Simulation summary

MnCu3 (1 1 2) [I4/mmm], MnCu3 termination above MnCu3; DFT (r2SCAN); moment within spheres of topmost atoms (Mn) 4.09 μB
Ba2W3O10 (0 0 1) [C2/m], a half-occupied layer of O termination above WO2; r²SCAN+U; moment within spheres of topmost atoms (W) 0.00 μB
Co13Ir2 (2 1 2) [P-1], Co13Ir2 termination above Co13Ir2; DFT (r2SCAN); moment within spheres of topmost atoms (Co) 2.05 μB; moment within spheres of topmost atoms (Ir) 0.77 μB
WMoO4 (0 1 -1) [P-1], 2 O termination above WMo; DFT (r2SCAN); moment within spheres of topmost atoms (Mo) 0.44 μB
Heusler Co2TaGa (1 1 1), a half-occupied layer of Ga termination above Co; DFT (r2SCAN); moment within spheres of topmost atoms (Co) 1.27 μB
BaNd2CoS5 (1 0 2) [I4/mcm], Nd termination above S; DFT (r2SCAN) (remark: 4f moments left out); moment within spheres of topmost atoms (Co) 2.26 μB
Cr2P (10-10) [P-62m], Cr termination above P; DFT (r2SCAN); moment within spheres of topmost atoms (Cr) 3.15 μB
GaTi4S8 [F-43m], (110) surface, ending in S (out of TiS) over half a plane of S, Ti (out of TiS), GaTi2S4, TiS, 2 S, TiS and GaTi2S4; DFT (r2SCAN); moment within spheres of topmost atoms (Ti) 0.34 μB
Sr8Mn2FeN8 (1 1 0) [C2/m], Sr termination above N; DFT (r2SCAN); moment within spheres of topmost atoms (Mn) 0.30 μB; moment within spheres of topmost atoms (Fe) 2.41 μB
CrMoO4F (1 0 0) [P4/nmm], O termination above CrMoO2F; r²SCAN+U; moment within spheres of topmost atoms (Cr) 2.29 μB
MgMnRh4Ga2 (1 0 1) [P4/mmm], a half-occupied layer of MgMn termination above 2 Rh; DFT (r2SCAN); moment within spheres of topmost atoms (Mn) 4.11 μB
Ti5FeSb2 (1 0 0) [I4/mcm], Ti termination above Sb; DFT (r2SCAN); moment within spheres of topmost atoms (Fe) 1.14 μB
Sc2WMn3 [C2/m], (20-1) surface, ending in half a plane of W over Sc; DFT (r2SCAN); moment within spheres of topmost atoms (W) 0.27 μB
TaCo2B (0 1 0) [P21/c], 2 Co termination above TaB; DFT (r2SCAN); moment within spheres of topmost atoms (Co) 1.43 μB
AuSnF6 [P-1], (212) surface, ending in F over 2 F; r²SCAN+rVV10; moment within spheres of topmost atoms (Au) 0.00 μB
HfMnSb2 [P-3m1], (0001) surface, ending in half a plane of Mn over Sb; DFT (r2SCAN); moment within spheres of topmost atoms (Mn) 4.16 μB
BaFe2Se3 (0 1 0) [Pmc21], Se termination above Se and 2 Fe; r²SCAN+rVV10; moment within spheres of topmost atoms (Fe) 3.21 μB
Cr2XeF10 (1 0 0) [P-1], F termination above XeF; r²SCAN+U+rVV10; moment within spheres of topmost atoms (Cr) 1.57 μB
EuPdTl2 (0 0 1) [Cmcm], Tl termination above EuPd; DFT (r2SCAN); moment within spheres of topmost atoms (Eu) 6.88 μB
PdPt2 (0 0 1) [I4/mmm], a half-occupied layer of Pd termination above Pt; DFT (r2SCAN); moment within spheres of topmost atoms (Pd) 0.40 μB; moment within spheres of topmost atoms (Pt) 0.35 μB
Co2GaAl (0 0 1) [P4/mmm], a half-occupied layer of Co termination above GaAl; DFT (r2SCAN); moment within spheres of topmost atoms (Co) 1.74 μB
Sr2MnO4 [I4/mmm], (110) surface, ending in half a plane of O over Sr2MnO2; r²SCAN+U; moment within spheres of topmost atoms (Mn) 2.39 μB
Sr2Cr3As2O2 (1 1 4) [I4/mmm], a half-occupied layer of Cr termination above SrAs; DFT (r2SCAN); moment within spheres of topmost atoms (Cr) 3.07 μB
VAu4 (1 2 1) [I4/m], VAu4 termination above VAu4; DFT (r2SCAN); moment within spheres of topmost atoms (V) 2.44 μB